## cyclo[CH2CH2CHCHCH](ads) on Rh(111)
optB88-vdW//rev-vdW-DF2 results
remark: the same calculation in rev-vdW-DF2 missed its lab check
formation energy relative to CH4(g) and H2(g): 3.66 eV

## amorphous Ga2O3, Ga atom (bonded to 5 O; 3.72 Å from the defect) at interstitial H (charge -1; as a hydroxyl; nearest metals Ga at 2.4 Å, Ga at 2.6 Å, Ga at 2.7 Å, Ga at 2.8 Å and Ga at 2.9 Å)
LAK on r²SCAN geometries results
remark: such values missed their lab check; a learned potential made the glass; metals trap two of the electrons, and in HSE06 such forms are almost never as stable as charge +1; includes a lasting rearrangement of the glass
C_Q (e²qQ/h) of ⁷¹Ga: 8.9 MHz

## Si in place of one Ru atom 0.8 Å below the stepped Ru(10-15) surface
RPBE on rescaled rev-vdW-DF2 geometries results
remark: the same calculation in rev-vdW-DF2 missed its lab check on pure metals
substitution energy of Si for Ru relative to bulk Si and bulk Ru: -1.48 eV
solute segregation energy (zero at the corresponding site 3.9 Å deep, negative where this site is more stable): -1.03 eV

## HN(CH3)2* dissociation to CH3NHCH2* + H* at the (110) surface of molybdenum
harmonic transition-state theory on RPBE//rev-vdW-DF2 results
log10 of the forward rate coefficient in s⁻¹ at 200 °C: 5.7
log10 of the forward rate coefficient in s⁻¹ at 300 °C: 6.9
log10 of the forward rate coefficient in s⁻¹ at 400 °C: 7.7
log10 of the reverse reaction rate per site in s⁻¹ at unit coverages and 300 °C: 2.6
log10 of the probability of reaction per surface impingement from the gas at 300 °C: -6.4

## gaseous BCl2I⁺, doublet, cation of: dichloroiodoborane
ωB97X-D3(BJ) results
zero-point energy EZP: 0.178 eV

## gas-phase InCl(OH2) fragmenting into In(OH2) and atomic chlorine
CCSD(T)//ωB97X-D3(BJ) results
remark: not checked against measurements
0 K bond dissociation energy: 4.59 eV

## the aqueous cleavage of the Ge-O bond of GeF3-OGe(OH)3 (a cluster model of GeO2) by F⁻, 3 further explicit waters, etchant at 1 mol/L, associative path
r²SCAN-D4/SMD//B3LYP-D4 results
remark: this method missed its lab check
ΔG‡ of TS4 (Ge–O bond scission) measured from the separated reactants at 25 °C: -62.6 kJ mol⁻¹
ΔG of the product complex vs. separated reactants (25 °C): -91.6 kJ mol⁻¹

## amorphous Ga-Zn-O with Ga:Zn = 1:1, O atom (neighbours Ga at 1.83 Å (which has 3 O), Ga at 2.01 Å (5 O), Ga at 2.01 Å (5 O); 2.84 Å from the defect) at an O vacancy (charge +1; the missing O was bonded to 1 Ga and 2 Zn; nearest metals Ga at 1.6 Å, Zn at 1.8 Å, Zn at 2.3 Å, Ga at 3.1 Å and Ga at 3.5 Å)
HSE06 on r²SCAN geometries results
remark: not checked against measurements; a learned potential made the glass; this form is never the stable one in HSE06
isotropic component of the ¹⁷O hyperfine tensor: -23.0 MHz
smallest-magnitude ¹⁷O A-tensor principal component: -13.3 MHz
intermediate-magnitude principal component of the oxygen-17 hyperfine interaction: -13.6 MHz
largest-magnitude principal value of the ¹⁷O hyperfine tensor: -42.1 MHz

## reduced-density amorphous InGaZnO4 (ρ = 5.24 g cm⁻³), In atom (with a share of the trapped electrons; neighbours O at 2.11, 2.15 and 2.17 Å; nearest metal Ga at 2.61 Å; 3.44 Å from the defect) at an O vacancy holding one H (charge -1; as H on metal; the missing O was bonded to 2 Ga and 1 Zn; nearest metals Ga at 1.7 Å, Ga at 1.8 Å, Zn at 3.1 Å, Zn at 3.3 Å and In at 3.4 Å)
LAK ΔSCF on r²SCAN geometries results
remark: not checked against measurements; a learned potential made the glass; metals trap two of the electrons, and in HSE06 such forms are almost never as stable as charge +1; without the cell's charged background, about 0.2 eV higher per unit of positive charge
In 3d BE shift vs. mean In BE of the defect-free film: -0.03 eV

## amorphous In-Ga-Zn-O (In:Ga:Zn = 5:1:6), metal atom (of those within 4 Å) whose 1s level changes most at interstitial H (charge +1)
HSE06 ΔSCF on r²SCAN geometries results
remark: not checked against measurements; a learned potential made the glass; without the cell's charged background, about 0.2 eV higher per unit of positive charge; some sites include a lasting rearrangement of the glass
site-averaged In 3d CLS (8 In sites, site BE minus mean In BE in the defect-free film): 0.46 eV
lowest In 3d binding energy shift among 8 In sites with respect to the In average in the defect-free film: 0.10 eV
ΔBE(In 3d) relative to the In mean in the defect-free film (max of 8 In sites): 1.00 eV
site-averaged Zn 2p CLS (8 Zn sites, site BE minus mean Zn BE in the defect-free film): 0.18 eV
lowest Zn 2p binding energy shift among 8 Zn sites with respect to the Zn average in the defect-free film: -0.58 eV
ΔBE(Zn 2p) relative to the Zn mean in the defect-free film (max of 8 Zn sites): 0.66 eV

## gas-phase ion-pair formation e⁻ + AlH(OMe)2 → Al(OMe)2⁺ + H⁻ + e⁻
B2GP-PLYP-D3(BJ)//ωB97X-D3(BJ) results
remark: not checked against measurements
Eth (thermochemical, 0 K): 9.83 eV

## amorphous SiO2 with 4.1 OH per nm², C atom (in a molecule with no bond to the surface; bonded to H, 2 C and Ru; one of 10 alike) of intact adsorbed RuCp2, coverage 0.69 per nm²
HSE06 ΔSCF on r²SCAN+rVV10 geometries results
remark: not checked against measurements; one small patch, and a learned potential made the glass; the surface is metastable, as it has a lower form
core-level C 1s binding-energy shift (relative to C bonded to H, 2 C and Ru in gaseous RuCp2): 0.19 eV

## Mo2N (space group I41/amd), Cu on Mo's site
DFT (r2SCAN) results
remark: not checked against measurements; the host's order may not be its lowest; the perfect host can distort, which makes this less sure; may not be converged with the cell's size
E_sol(Cu), μ_Cu = E_bulk(Cu), μ_Mo = E_bulk(Mo): 0.51 eV

## gaseous TiMeF2, name: difluoro(methyl)titanium
B2GP-PLYP-D3(BJ)//ωB97X-D3(BJ) results
remark: not checked against measurements; a ground state's spin is unsure
AEA: 0.80 eV
first VDE of the corresponding monoanion: 1.13 eV

## amorphous In-Ga-Zn-O (In:Ga:Zn = 3:1:2), Zn atom (bonded to 4 O; 3.66 Å from the defect) at interstitial H (charge -1; as a hydroxyl; nearest metals Ga at 2.4 Å, In at 2.6 Å, In at 2.7 Å, Zn at 3.3 Å and In at 3.6 Å)
LAK on r²SCAN geometries results
remark: such values missed their lab check; a learned potential made the glass; it may ionize in a larger cell; metals trap two of the electrons, and in HSE06 such forms are almost never as stable as charge +1
C_Q(⁶⁷Zn): 24.5 MHz

## amorphous In-Ga-Zn oxide (In:Ga:Zn = 1:2:1), O atom (bonded to 2 In and 1 Ga; 2.96 Å from the defect) at interstitial H (charge -1; as a hydroxyl; nearest metals In at 2.5 Å, In at 2.6 Å, In at 2.6 Å, Ga at 2.9 Å and In at 3.0 Å)
DFT (r2SCAN) results
remark: such values missed their lab check; a learned potential made the glass; it may ionize in a larger cell; metals trap two of the electrons, and in HSE06 such forms are almost never as stable as charge +1; includes a lasting rearrangement of the glass; the sign means little, as η is near 1
electric quadrupole coupling constant C_Q of the O-17 nucleus: 4.21 MHz
quadrupolar asymmetry: 0.95

## gaseous NbOCl2⁺, singlet, cation of: dichlorooxoniobium
ωB97X-D3(BJ) results
harmonic vibrational frequency of mode 1 of 6 (ascending order): 114 cm⁻¹
harmonic vibrational frequency of mode 2 of 6 (ascending order): 194 cm⁻¹
harmonic vibrational frequency of mode 3 of 6 (ascending order): 247 cm⁻¹
harmonic vibrational frequency of mode 4 of 6 (ascending order): 486 cm⁻¹
harmonic vibrational frequency of mode 5 of 6 (ascending order): 515 cm⁻¹
harmonic vibrational frequency of mode 6 of 6 (ascending order): 1134 cm⁻¹

## gas-phase reaction Ir(C5Me5)(C2H4)2 → Ir(C5Me5)(C2H4) + C2H4
PBE0-D3(BJ) results
Ir-L bond length in the reactant (L = leaving ligand, bound through C): 2.106 angstrom
summed Wiberg-Mayer bond order to the departing ligand: 1.14
total Bader charge of the departing ligand in the reactant complex: -0.23 e
electronic dissociation energy to unrelaxed fragments: 347 kJ mol⁻¹

## bare (100) face of TiN, reaction Ru(EtCp)(dmpd) → Ru(dmpd)* + EtCp* (Ru(EtCp)(dmpd) = (2,4-dimethylpentadienyl)(ethylcyclopentadienyl)ruthenium) at a full inhibitor layer of 3-hexyne (bound by hexyne → C6H9* + ½ H2; 2.8 per nm²), 1.78 nm² cell
rev-vdW-DF2//r²SCAN+rVV10 results
remark: not checked against measurements; a surface atom is drawn up, over an unknown barrier; from a constrained structure, not a true saddle
ΔETS (vs. separated reactants): 4.58 eV
activation energy Ea referenced to the adsorbed state: 5.32 eV
ΔE‡ shift of the TS level by the inhibitor (inhibited − uninhibited, best site on each): 3.96 eV

## delafossite platinum cobalt oxide, r2SCAN structure
hybrid DFT (HSE06) results
average Fermi velocity: 14.1 ×10⁵ m/s

## initially unpassivated, dimerized germanium (100) in the buckled p(2×2) structure, after taking up 4.7 HBr per nm² by adsorption, removal of one surface atom as GeHBr(g), 1.28 nm² cell
RPBE//r²SCAN+rVV10 results
remark: not checked against measurements; a rebuilt layer, which a real surface needn't reach; an upper bound
ΔE_rem (minimum over sites found, any ligands supplied by the surface): 1.64 eV

## clean alpha-Al2O3 (0001), ordered monolayer of the sulfonic acid C10H5F17O3S (R-SO3H → RSO3* + H*, R = 1H,1H,2H,2H-perfluorodecyl, H* on a surface anion), 2.04 molecules per nm², 2 per cell
rev-vdW-DF2 results
remark: not checked against measurements; a surface atom has sunk, which raises the work function, and another form may be as low
energy of reaction per attached molecule starting from the unfunctionalised substrate and the gas (negative if downhill): -3.60 eV
energy change per unit area on reaction of the gas with the uncoated surface (negative if energy is released): -7.4 eV/nm²

## LaI2 (space group I4/mmm), r2SCAN structure
DFT (r2SCAN) results
remark: without dispersion, so weakly bound layers or chains may lie too far apart
product of bulk resistivity and electron mean free path for current along a, with constant mean free path: 28.1 ×10⁻¹⁶ Ω m²
product of bulk resistivity and electron mean free path for current along c, with constant mean free path: 1000 ×10⁻¹⁶ Ω m²
resistivity scaling figure of merit ρλ (constant-λ approximation, from orientation-averaged σ): 41.6 ×10⁻¹⁶ Ω m²

## regular O atom near the a-Al2O3/a-InGaZn4O7 interface, 0.1 Å into the amorphous Al2O3 from interface 1, total charge +1, reaction: O-H → H on another O, sought towards the channel's middle
r²SCAN + transition-state theory with a kT/h prefactor results
remark: one path at one site in one model; not checked against measurements
common logarithm of the zero-point-corrected back-reaction rate in s⁻¹ at 125 °C: 10.3
common logarithm of the zero-point-corrected back-reaction rate in s⁻¹ at 400 °C: 11.6